Calculated properties

crystal & functional & remark & adsorption energy from the free atom (negative if bound) [eV] \\
\hline
single Ru adatom on Ni-substituted Cu(100) (Ni in 1/4 of the top layer) & DFT (PBEsol) & the same calculation in r2SCAN+rVV10 missed its lab check on metal adatoms; the added element's arrangement is assumed & -4.901 \\